DFT results

| Compound | Space group | Theory | Remark | Result |
|---|---|---|---|---|
| ScInY₂N₄ | C2/m | r2SCAN | - | calculated smallest valence-to-conduction band gap at the same k-point 1.797 eV |
| Zr₃Cu₃SiGe₂ | P6̄2m | HSE06 | without LO-TO splitting | highest-frequency Γ mode without LO–TO splitting 307 cm^-1 |